When a surface Mo atom (bonded to 10 Mo, and to O of the adsorbate; 0.1 Å above the adsorbate-free surface's top heavy atom) beside reacted WOCl4 (split into Cl3OW (on Mo) and Cl (on Mo)) on bare Mo(110) (coverage 0.89 per nm²) is calculated with RPBE ΔSCF on r²SCAN+rVV10 geometries (remark: its lab check passed, but had no case like this; other products may be lower), the Mo 3d5/2 BE (vs. E_F, one-point calibration to experiment) is 227.92 eV and the Mo 3d5/2 chemical shift referenced to the substrate's own Mo 3d5/2 line is 0.03 eV. When a Mo atom (bonded to 10 Mo at 2.58 to 3.23 Å and 1 Ti at 3.02 Å; bonded to the added Ti; in the electrode's outer plane) at Ti on Al's site (2.3 Å into the amorphous Al2O3 from the electrode's outer plane) in a stack of Mo(110)/a-Al2O3/Mo(110) stack with 6.2 extra O atoms per nm² is calculated with LAK ΔSCF on r²SCAN geometries (remark: atoms' shifts narrowly missed their lab check; one small model of the interface; the stack has a lower, rebuilt form; includes a wider rearrangement of the stack; atoms move off their sites), the Fermi-level-referenced Mo 3d5/2 binding energy (calibrated with one measured line) is 227.96 eV and the ΔBE of Mo 3d (reference: mean line inside the electrode, defect absent) is -0.16 eV.